Computed values

trigonal Pt2SeSTe2 (space group P3m1), 2/2 SL / LDA / calculated band gap: 0.0 eV
tetragonal PbSnSSe (space group P4/mmm) / PBEsol / calculated band gap: 0.0 eV
MoWSe3Te (space group P3m1), 1 + 1 superlattice / HSE06@PBE / calculated band gap: 1.1 eV
Na2TaNbO6 (space group Pmm2), 2 + 2 superlattice / HSE06@PBE / calculated band gap: 4.0 eV
cubic gallium nitride / GW (G0W0 from PBE) / calculated band gap: 2.9 eV [measured: band gap = 3.28 eV (zincblende, 0 K)]
ScBiSe2Te, 2D form, bilayer, twist angle 180°, Te above subsurface Se / MS2 (remark: doubtful: the gap is so narrow that the bands may be crossed or inverted) / calculated band gap: 0.0 eV
InGaO2, 2D form / PBE+D3(BJ) / calculated band gap: 0.8 eV
trigonal Cu2AlInO4 (space group P3m1), 2/2 SL / LDA / calculated band gap: 0.0 eV